Calculated properties

| formula | system | theory | remark | thermodynamic threshold (T = 0 K) [eV] |
|---|---|---|---|---|
| gas-phase dissociative ionization e⁻ + Hnacnac → CH3NHCCHC(CH3)NCH3⁺ + CH3 + 2 e⁻ | parent molecule: N,N'-dimethyl-2,4-pentanediimine (enamine) | r²SCAN-D4//ωB97X-D3(BJ) | - | 10.00 |
| gas-phase dissociative ionization e⁻ + ZrCpH → ZrH + Cp⁺ + 2 e⁻ | - | r²SCAN-D4//ωB97X-D3(BJ) | not checked against measurements; a ground state's spin is unsure | 12.66 |
| the gas-phase dissociative ionization e⁻ + FeI2(CO)2 → FeI2(CO)⁺ (rearranged) + CO + 2 e⁻ | - | PBE0-D3(BJ)//ωB97X-D3(BJ) | not checked against measurements; a ground state's spin is unsure | 9.52 |
| dissociative electron attachment to gas-phase SiH2FI yielding F⁻ and SiH2I | - | PBE0-D3(BJ)//ωB97X-D3(BJ) | not checked against measurements | 2.93 |
| electron-induced heterolytic cleavage IrH2F → IrHF⁺ + H⁻ in the gas phase | - | r²SCAN-D4//ωB97X-D3(BJ) | not checked against measurements | 11.85 |
| gas-phase ion-pair formation e⁻ + Pt(cod) → Pt⁻ + cod⁺ + e⁻ | cod: 1,5-cyclooctadiene | r²SCAN-D4//ωB97X-D3(BJ) | not checked against measurements | 8.97 |
| free-electron attachment to vapor-phase CHF2CF2CH2F releasing one fluorine atom and leaving CHF2CF2CH2⁻ as a loosely bound adduct of its fragments | parent molecule: 1,1,2,2,3-pentafluoropropane | r²SCAN-D4//ωB97X-D3(BJ) | not checked against measurements | 2.60 |
| gas-phase DEA channel Ir(CO)(PH3) + e⁻ → Ir(CO)⁻ + PH3 | - | CCSD(T)//ωB97X-D3(BJ) | not checked against measurements; includes a large, rough spin-orbit shift | 0.33 |
| gas-phase dissociative ionization e⁻ + SiHMe2Cl → SiMe2Cl + H⁺ + 2 e⁻ | - | r²SCAN-D4//ωB97X-D3(BJ) | not checked against measurements | 17.37 |
| formation of the SiCl(OH)2⁺/OH⁻ ion pair in electron collisions with free SiCl(OH)3 molecules | - | PBE0-D3(BJ)//ωB97X-D3(BJ) | not checked against measurements | 11.18 |
| gas-phase dissociative ionization e⁻ + BH2Ph → BHPh⁺ + H + 2 e⁻ | - | B2GP-PLYP-D3(BJ)//ωB97X-D3(BJ) | not checked against measurements | 10.85 |
| electron-induced heterolytic cleavage MoF3Cl2 → MoF3Cl⁺ + Cl⁻ in the gas phase | - | B2GP-PLYP-D3(BJ)//ωB97X-D3(BJ) | not checked against measurements | 8.22 |
| dissociative ionization of gas-phase SnHCl3 by electron impact to give SnHCl2⁺ + Cl + 2e⁻ | - | B2GP-PLYP-D3(BJ)//ωB97X-D3(BJ) | not checked against measurements | 11.90 |
| dissociative electron ionisation of an isolated AsOBr3 molecule giving neutral AsOBr2, Br⁺ and 2 outgoing electrons | - | r²SCAN-D4//ωB97X-D3(BJ) | not checked against measurements | 13.96 |
| the gas-phase dissociative ionization e⁻ + Ir(EtCp)(CO)2 → Ir(CO)2⁺ + EtCp + 2 e⁻ | - | r²SCAN-D4//ωB97X-D3(BJ) | not checked against measurements; a ground state's spin is unsure | 12.59 |
| the gas-phase dissociative electron attachment e⁻ + InCp → In⁻ + Cp | - | PBE0-D3(BJ)//ωB97X-D3(BJ) | not checked against measurements; an atom's spin-orbit lowering may be too small | 2.75 |
| dissociative electron attachment to gas-phase VCl4 yielding Cl⁻ and VCl3 | - | ωB97M-V//ωB97X-D3(BJ) | not checked against measurements; unsure, as CCSD(T) disagrees | -0.75 |
| the gas-phase dissociative electron attachment e⁻ + MoOCl(NH2) → MoO(NH2)⁻ + Cl | - | CCSD(T)//ωB97X-D3(BJ) | not checked against measurements; some of this molecule's thresholds have a large triples correction; a ground state's spin is unsure | 3.43 |
| dissociative electron attachment to gas-phase SiH2FCl yielding F⁻ and SiH2Cl | - | PBE0-D3(BJ)//ωB97X-D3(BJ) | not checked against measurements | 3.10 |
| gas-phase dissociative ionization e⁻ + Cu(acac) → Cu⁺ + acac + 2 e⁻ | acac: acetylacetonato | B2GP-PLYP-D3(BJ)//ωB97X-D3(BJ) | not checked against measurements | 11.36 |
| gas-phase dissociative electron attachment e⁻ + TaCl4(dmp) → TaCl4⁻ + dmp | dmp: 3-dimethylaminopropyl | PBE0-D3(BJ)//ωB97X-D3(BJ) | not checked against measurements; a ground state's spin is unsure | 1.33 |
| gas-phase dissociative ionization e⁻ + AlMe(OH)2 → AlMe(OH)⁺ + OH + 2 e⁻ | - | PBE0-D3(BJ)//ωB97X-D3(BJ) | not checked against measurements | 11.97 |
| reaction AlClBr(g) + e⁻ → AlBr⁻(g) + Cl(g) | - | PBE0-D3(BJ)//ωB97X-D3(BJ) | not checked against measurements | 2.73 |
| gas-phase dissociative electron attachment e⁻ + TaCl4(OiPr) → TaCl3(OiPr)⁻ + Cl | - | PBE0-D3(BJ)//ωB97X-D3(BJ) | not checked against measurements | 2.58 |
| dissociative ionization of gas-phase GeBr2I2 by electron impact to give GeBr2I⁺ + I + 2e⁻ | - | B2GP-PLYP-D3(BJ)//ωB97X-D3(BJ) | not checked against measurements | 10.27 |
| dissociative electron attachment to gas-phase AuCl(NH3) yielding Cl⁻ and Au(NH3) | - | PBE0-D3(BJ)//ωB97X-D3(BJ) | not checked against measurements | 0.84 |
| reaction CCl2BrI(g) + e⁻ → CClBrI⁻(g) + Cl(g) | - | ωB97M-V//ωB97X-D3(BJ) | not checked against measurements | 0.67 |
| the gas-phase dissociative ionization e⁻ + InCl2(NMe3) → InCl2⁺ + NMe3 + 2 e⁻ | - | B2GP-PLYP-D3(BJ)//ωB97X-D3(BJ) | not checked against measurements | 9.34 |
| gas-phase DEA channel Co(CO)2(NO) + e⁻ → Co(CO)2 + NO⁻ | - | PBE0-D3(BJ)//ωB97X-D3(BJ) | not checked against measurements; the double hybrid and the other functionals disagree | 1.60 |
| reaction WOCl4(C2H4)(g) + e⁻ → WOCl3(C2H4)⁻(g) + Cl(g) | - | r²SCAN-D4//ωB97X-D3(BJ) | not checked against measurements | -0.40 |
| the gas-phase dissociative electron attachment e⁻ + CrF2 → CrF + F⁻ | - | B2GP-PLYP-D3(BJ)//ωB97X-D3(BJ) | not checked against measurements | 1.84 |
| gas-phase dissociative electron attachment e⁻ + SiH3(iPr) → SiH2(iPr) + H⁻ | - | PBE0-D3(BJ)//ωB97X-D3(BJ) | not checked against measurements | 3.14 |